Relaxed structures from a DFT study of the gas-phase abstraction Ta(CH3)3Cl2 + Br → Ta(CH2)(CH3)2Cl2 + HBr

They can include metastable forms and fragments. Learned potentials proposed many of the starting structures.

A free molecule (3 C, 2 Cl, 8 H and 1 Ta atoms, doublet), relaxed in ωB97X-D3(BJ):
14
pbc="F F F"
Ta 0.502 -0.015 0.61
C -0.857 1.406 -0.173
H -1.829 1.236 -0.655
H -0.563 2.469 -0.21
C -1.33 -1.108 0.929
H -1.616 -1.545 -0.046
H -2.158 -0.472 1.276
H -1.178 -1.937 1.637
C 1.4 0.201 -1.335
H 1.41 1.237 -1.706
H 0.831 -0.416 -2.053
H 2.433 -0.185 -1.301
Cl 1.4 1.239 2.291
Cl 1.555 -2.109 0.734

The reactants' complex (1 Br, 3 C, 2 Cl, 9 H and 1 Ta atoms, doublet), relaxed in ωB97X-D3(BJ):
16
pbc="F F F"
Ta -0.057 -0.025 0.063
C 2.07 0.268 0.169
H 2.322 1.304 -0.115
H 2.579 -0.404 -0.543
H 2.456 0.073 1.18
C -1.134 1.758 0.584
H -1.243 2.425 -0.285
H -2.127 1.589 1.028
H -0.492 2.253 1.337
C -0.565 -2.068 -0.359
H -1.532 -2.4 0.046
H -0.546 -2.268 -1.442
H 0.239 -2.652 0.127
Cl 0.381 0.614 -2.261
Cl -0.134 -0.588 2.301
Br -2.217 0.122 -1.831

A free molecule (3 C, 2 Cl, 8 H and 1 Ta atoms, doublet), relaxed in ωB97X-D3(BJ):
14
pbc="F F F"
Ta 0.077 0.09 0.144
C 0.926 1.113 1.746
H 0.497 1.117 2.759
H 1.85 1.707 1.666
C -1.74 -1.016 0.393
H -1.787 -1.768 -0.415
H -2.639 -0.386 0.347
H -1.719 -1.561 1.352
C 1.001 0.127 -1.788
H 1.374 1.141 -2.007
H 0.222 -0.109 -2.537
H 1.821 -0.598 -1.888
Cl -1.135 1.988 -0.475
Cl 1.254 -1.848 0.703
